Computed values

Compound & Symmetry & Theory & Result \\
\hline
Cs3EuP2S8 & P21 & r2SCAN+rVV10 & mean Bader charge on cesium atoms 0.83 e; mean Bader charge on europium atoms 1.77 e; mean Bader charge on phosphorus atoms 1.66 e; mean Bader charge on sulfur atoms -0.95 e \\
Ca₂CoPdN & P4/mmm & r2SCAN & mean Bader charge on calcium atoms 1.38 e; mean Bader charge on cobalt atoms 0.19 e; mean Bader charge on palladium atoms -1.37 e; mean Bader charge on nitrogen atoms -1.58 e \\
Sr2Au3InAl4 & P-4m2 & r2SCAN & mean Bader charge on strontium atoms 1.39 e; mean Bader charge on gold atoms -2.46 e; mean Bader charge on indium atoms -0.63 e; mean Bader charge on aluminum atoms 1.31 e \\
In₃Se₂ & Fdd2 & r2SCAN+rVV10 & mean Bader charge on indium atoms 0.62 e; mean Bader charge on selenium atoms -0.93 e \\